Calculated properties

Q: What does RPBE on rescaled r²SCAN geometries give for a free-standing 0.64 nm thick (0001) film of Ru (P63/mmc) (3 atomic layers, with 7.9 F atoms/nm² adsorbed in an ordered layer on the top face, 300 K, current along [11-20]) (remark: not checked against measurements)?
A: The ballistic conductance per unit width is 11.7 G₀/nm, the Sharvin conductance per unit cross section G$_{Sh}$/A is 1.41 ×10¹⁵ S/m², the ballistic conductance per area normalized to the bulk value is 0.981, the electrical conductivity normalized to the bulk value for the same constant relaxation time is 0.828 and the ballistic conductance relative to the clean film along the same crystal direction is 0.875.

Task: estimate the r2SCAN result for the Σ37 (610)[001] symmetric tilt grain boundary in diamond-cubic Ge (remark: may depend on the cell's size).
Answer: radius of the largest empty sphere, measured to the nearest atom center 2.78 Å

Task: estimate the rev-vdW-DF2//r²SCAN+rVV10 result for the reaction HF(g) → HF(surface, split or whole) on initially bare HfO$_2$($\bar{1}$11) (monoclinic phase) + 5.3 HF/nm² adsorbed (lateral cell area of 1.31 nm²) (remark: not checked against measurements; a rebuilt layer, which a real surface needn't reach).
Answer: ΔE$_r$ averaged over coverage from 0 to this value -1.72 eV and ΔE$_r$ averaged over the coverage interval starting at 3.1 nm⁻² and ending at this coverage -1.56 eV

Q: What does harmonic transition-state theory on optB88-vdW//rev-vdW-DF2 give for SiCl$_3$OH* → SiCl$_3$* + OH* on Si-terminated tetragonal WSi$_2$(112) (remark: the same calculation in rev-vdW-DF2 missed its lab check on barriers; the saddle is mainly another motion than the bond's breaking)?
A: The log₁₀ of the forward rate constant k$_f$ (s⁻¹) at 200 °C is 5.4, the log₁₀ of the forward rate constant k$_f$ (s⁻¹) at 300 °C is 6.6, the log₁₀ of the forward rate constant k$_f$ (s⁻¹) at 400 °C is 7.4, the base-10 logarithm of the per-site reverse rate constant in s⁻¹ at 300 °C and unit coverages is -3.1 and the common logarithm of the reaction probability per molecule striking the surface from the gas at 300 °C is -5.2.

Task: estimate the HSE06 on r²SCAN geometries result for a Ga atom (bonded to 4 O; 3.85 Å from the defect) at an O vacancy (charge 0; the missing O was bonded to 1 In, 2 Ga and 1 Zn; nearest metals Ga at 1.5 Å, Ga at 1.7 Å, Zn at 2.2 Å, In at 2.4 Å and Ga at 3.5 Å) in amorphous InGaZnO4 (remark: such values missed their lab check; a learned potential made the glass).
Answer: C_Q (e²qQ/h) of ⁷¹Ga 28.9 MHz

Task: estimate the HSE06 + one-dimensional multiphonon theory result for a Zr-site vacancy (V$_{Zr}$) in ordered Hf$_{0.5}$Zr$_{0.5}$O$_2$ (Pc) (overall spin moment 1 μB when the defect charge is -3, 0 μB when it is -4, metastable arrangement when it is -4) (remark: one charge is never the lowest (negative U); the carrier changes its orbital on the way; the host also self-traps holes; from an extrapolated curve; near or past the s-wave limit, so it only shows fast capture; depends on where the coupling is taken; such values missed their lab check badly, and real capture can be far faster).
Answer: direct multiphonon hole capture cross-section at 300 K, charge state -4 9.4e-14 cm², direct multiphonon hole capture cross-section at 150 K, charge state -4 1.7e-13 cm², direct multiphonon hole capture cross-section at 450 K, charge state -4 6.4e-14 cm², direct multiphonon hole capture coefficient at 300 K for the defect in charge state -4 7e-07 cm³/s and E$_a$ of the hole-capture cross-section σ$_p$(T) around 300 K (initial charge state q = -4) -0.02 eV

Q: What does HSE06 on r²SCAN+rVV10 geometries give for Y+Ta co-substituted Hf$_{0.5}$Zr$_{0.5}$O$_2$ with the tetragonal P42/nmc structure (cation-site fractions: 12.5% Y, 12.5% Ta) (σ = 0, single SQS configuration, Hf$_{12}$Zr$_{12}$Y$_4$Ta$_4$O$_{64}$) (remark: not checked against measurements)?
A: The ΔE$_{HOMO}$ relative to the polar Pca2_1 phase, aligned at the anions is -0.11 eV and the ΔE$_{CBM}$ vs polar Pca21 phase (anion alignment) is 0.13 eV.

Task: estimate the HSE06 result for an O-on-F substitution (O$_{F}$) in sellaite (magnesium difluoride) (remark: the carriers may be the host's own; a charge may not be stable; the host's gap may be too narrow; not checked against measurements).
Answer: charge-state transition level (1+/0) referenced to the VBM 1.36 eV and charge-state transition level (1+/0) under the CBM 8.10 eV